DFT results

monoclinic hafnium oxide [P2₁/c], arsenic dopant on an oxygen site, threefold O site, charge -1, As relaxed off the site, no free-carrier scattering, 1e20 defects/cm³, 300 K, relaxation-time approximation / r2SCAN + T-matrix and Boltzmann transport (remark: this method missed its lab check on dopants that give free carriers; the defect's scattering is probably a little low; the host's anharmonic force constants fit less well than usual) / vibrational frequency below which modes carry 50% of the phonon heat flux 2.0 THz / phonon mean free path at 50% cumulative thermal conductivity 31 nm
adsorbed Al(C₂H₅)Br₂ on Al-terminated Al₃Ta(110) / rev-vdW-DF2 / d_min(Al–Ta), adsorbate Al to surface Ta 2.80 Å / d_min(Al_ads-Al_surf) 3.00 Å / d_min(Br–Al), adsorbate Br to surface Al 2.52 Å / d_max(Al-Br) within the adsorbate 2.58 Å / intra-adsorbate Al–C bond length 1.99 Å / length of the C–C bond in the adsorbed state 1.53 Å
second transition state in the aqueous oxidation of the Si-H bond of Si(GeH3)2(OH)-H (a cluster model of SiGe) by HO2⁻, 3 further explicit waters, etchant at 1 mol/L, multistep oxidation; at this point: H-O forms, Si-H breaks, O-O breaks and H transfer / B3LYP-D4/C-PCM / Si–H(leaving group) distance 1.637 Å / magnitude of the imaginary frequency ν‡ 696 cm^-1
Ge dangling bond backed by two Si and one Ge near the interface of SiO₂ on relaxed Si₀.₅Ge₀.₅(001), 0.9 Å into the Si0.5Ge0.5 from interface 1, total charge 0, reaction: Ge• + H2O → Ge-OH + H / r²SCAN (remark: one path at one site in one model; the released atom ends up bonded, not free; the products have a lower arrangement; not checked against measurements) / final-state energy relative to the isolated neutral dangling bond and gas-phase H₂O 0.34 eV
clean W(110) surface, HfCl4 adsorbed on a full inhibitor layer of N,N-dimethylaniline (bound by PhNMe2 → C8H10N* + ½ H2; 2.0 per nm²), supercell area 1.48 nm², p_gas = 10 Pa / transition-state theory on optB88-vdW//r2SCAN+rVV10 (remark: not checked against measurements; with estimated vibrations) / lg θeq for molecular adsorption at 250 °C, with no reactions considered -5.3
gas-phase reaction Ru(TMM)(CO)₂ + SiH₂Cl₂ → RuH(SiHCl₂)(TMM)(CO)₂, tmm: trimethylenemethane / PBE0-D3(BJ)//ωB97X-D3(BJ) (remark: the same calculation in ωB97M-V missed its lab check on transition metals' reaction enthalpies; a species has a lower, rearranged form; the bond is only partly broken in the product) / heat of reaction ΔH at 298 K -134.7 kJ/mol
gaseous SF4Br, name: bromotetrafluorosulfur / ωB97X-D3(BJ) (remark: a species has a lower, rearranged form; the neutral has a lower form) / Hirshfeld charge on S 0.47 e / Hirshfeld atomic charge of each F -0.12 e / Hirshfeld charge on Br 0.03 e / Hirshfeld Nα − Nβ for the S atom 0.48 / Hirshfeld ρs per F atom 0.13 / Hirshfeld Nα − Nβ for the Br atom -0.01
amorphous mixed oxide of indium, gallium and zinc in the atomic proportions 1:1:4, O atom (bonded to 1 In, 1 Ga and 2 Zn; 2.99 Å from the defect) at an O vacancy holding two H (charge 0; as two H on metals; the missing O was bonded to 1 Ga and 2 Zn; nearest metals Zn at 1.8 Å, Zn at 1.9 Å, Ga at 2.4 Å, Zn at 3.3 Å and Ga at 3.3 Å) / r²SCAN (remark: not checked against measurements; a learned potential made the glass; with the core hole its sign may differ) / O 1s binding energy shift without final-state effects, relative to the O average in the defect-free film -0.29 eV / change in the atom's initial-state O 1s binding energy on introducing the defect 0.04 eV
B2 rhodium aluminide [Pm3̄m] / r²SCAN / lattice parameter a 2.978 Å [lab value: a = 2.986 Å (CsCl type)]
the gas-phase reaction Lu(OH)3 → Lu(OH)2 + OH / ωB97M-V//PBE0-D3(BJ) (remark: not checked against measurements) / BDE at 298 K 505.2 kJ/mol / free energy change ΔG for the reaction at 298 K, 1 bar 463 kJ/mol / free energy change ΔG for the reaction at 500 K, 1 bar 433 kJ/mol / free energy change ΔG for the reaction at 700 K, 1 bar 403 kJ/mol
a free-standing (110) film of 8 cation layers cut from tetragonal (P42/nmc) Hf0.5Zr0.5O2, indexed on a 3.6 × 3.6 × 5.2 Å cell, Hf and Zr in alternate planes, with 2 × (O replaced by 2 F) on each face per 26 Å² cell / r2SCAN+rVV10 (remark: not checked against measurements; it may have no barrier to the lower form; only metastable) / bulk-referenced out-of-plane strain between cation planes 7 and 8 (labeled from the higher-vacuum-level side) 5.5 %
gas-phase ion-pair formation e⁻ + AlEt2 → AlEt⁺ + C2H5⁻ + e⁻ / PBE0-D3(BJ)//ωB97X-D3(BJ) (remark: not checked against measurements) / thermodynamic threshold energy at 0 K 9.46 eV
defect complex V_O + 2 F near the heterointerface of an amorphous HfO₂ film on amorphous InGa₃Zn₂O₈, 2.0 Å from interface 1 on the amorphous HfO₂ side / HISS (remark: one site in one model; includes a wider rearrangement of the stack; a lower structure may be missing; not checked against measurements) / energy required to remove 2 F as free atoms, with the charge staying at +2 5.46 eV / E_bind(2 F) referenced to free atoms, positive for binding, at EF = EV of a-InGa₃Zn₂O₈ 5.46 eV / total energy gain from adding 2 free F atoms, with the Fermi level in the middle of the gap of amorphous InGa₃Zn₂O₈ 5.46 eV / energy required to remove 2 F as free atoms, with EF at the CBM of amorphous InGa₃Zn₂O₈ 8.56 eV
isolated Cu⁰–Bi⁰ atom pair, lowest-lying state found, unrestricted orbitals / scalar-relativistic r2SCAN / total spin squared ⟨S²⟩ at an interatomic distance of 0.8 Å 0.00 / total spin squared ⟨S²⟩ at an interatomic distance of 0.9 Å 0.00 / total spin squared ⟨S²⟩ at an interatomic distance of 1 Å 0.00 / total spin squared ⟨S²⟩ at an interatomic distance of 1.1 Å 2.01 / total spin squared ⟨S²⟩ at an interatomic distance of 1.2 Å 2.01 / total spin squared ⟨S²⟩ at an interatomic distance of 1.3 Å 2.01
tetragonal (P4mm) BaTiO₃(001) sandwiched between short-circuited Ag(001) electrodes, 17 cation planes thick, ending in BaO, fcc Ag strained to fit the film, abrupt single-domain model, planes counted from the interface that the polarization points away from / r2SCAN+rVV10 (remark: not checked against measurements) / mean cation Bader charge q_Bader in cation plane 13 1.56 e / mean cation Bader charge q_Bader in cation plane 14 2.30 e / mean cation Bader charge q_Bader in cation plane 15 1.56 e / mean cation Bader charge q_Bader in cation plane 16 2.28 e / mean cation Bader charge q_Bader in cation plane 17 1.53 e
low quartz (silica), germanium–hydrogen defect pair (Ge_Si–Hᵢ), charge 0, spin 1/2, about C1 symmetry, nucleus: Si with 4 O at 1.60 to 1.61 Å, 3.21 Å from the atom with the most spin / PBEsol on HSE06 geometries (remark: this charge is never the stable one; the isotropic part lacks core polarization) / isotropic hyperfine constant a(²⁹Si) -17.5 MHz / anisotropic ²⁹Si hyperfine constant b (A∥ = a + 2b) -1.73 MHz
gaseous Mo(NtBu)2⁻, quartet, anion of: bis(tert-butylimido)molybdenum / B2GP-PLYP-D3(BJ)//ωB97X-D3(BJ) (remark: the doublet is spin-contaminated, so the true gap may differ much) / relative electronic energy of the doublet state (quartet = 0) 0.16 eV
zircon-type ZrSiO₄, silicon vacancy, charge -3, spin 1/2, about Cs symmetry, nucleus: Zr with 8 O at 2.06 to 2.27 Å, 2.06 Å from the atom with the most spin / HSE (remark: this charge is never the stable one; the isotropic part is numerically unsure by about 3 MHz; the isotropic part lacks core polarization) / ⁹¹Zr Fermi contact term A_iso 2.74 MHz
gas-phase dissociative electron attachment e⁻ + WO(OMe)2 → W(OMe)2 + O⁻ / CCSD(T)//ωB97X-D3(BJ) (remark: not checked against measurements; a ground state's spin is unsure) / thermodynamic threshold energy at 0 K 6.07 eV
zincite (zinc oxide), copper–vacancy defect pair (Cu_Zn–V_O), minimum-energy configuration at every charge state / HSEsol (remark: not checked against measurements) / lowest principal elastic dipole moment at charge -1 and EF = Ev (positive sign: defect expands the lattice) -12.8 eV / intermediate principal component of the defect elastic dipole in charge state -1, Fermi energy at the valence-band maximum, positive for a defect that expands the host -11.3 eV / most positive principal value of the elastic dipole tensor for charge state -1, Fermi level pinned at the VBM (positive for an expansive defect) -9.4 eV
the reaction BH2OH* → BHOH* + H* on Ru(0001) / r2SCAN+rVV10//rev-vdW-DF2 (remark: the same calculation in rev-vdW-DF2 missed its lab check) / activation barrier relative to the adsorbed reactant 0.07 eV / transition-state energy referenced to the vapour-phase reactant -2.43 eV
3C-SiC (F-43m) with Ge on 3.7% of the C sites (1.8×10²¹ cm⁻³), periodic array of neutral dopants, at the undoped r2SCAN lattice, no spin-orbit coupling / r²SCAN (remark: not checked against measurements) / Ω_cell × rms electron–dopant matrix element Mkk′ for k and k′ 0.96 Å⁻¹ apart at 0.89 eV from the band edge 57 eV Å³
Zintl phase sodium thallide, structure optimized with r2SCAN / GGA-PBEsol (remark: the lattice has imaginary phonons at 295 K in one or more functionals) / vF (Fermi-surface average) 7.26 ×10⁵ m/s
freestanding (0001)-oriented α-Al₂O₃ (corundum structure, R3̄c) film 8 cation layers thick, Miller indices referred to a 4.8 × 4.8 × 13.0 Å cell, 3 H₂O adsorbed per 20 Å² surface cell on each side / r2SCAN+rVV10 (remark: not checked against measurements) / average bond length in cation layer 1 from the surface (averaged over both surfaces) 1.885 Å / average bond length in cation layer 2 from the surface (averaged over both surfaces) 1.906 Å / average bond length in cation layer 3 from the surface (averaged over both surfaces) 1.899 Å / average bond length in cation layer 4 from the surface (averaged over both surfaces) 1.898 Å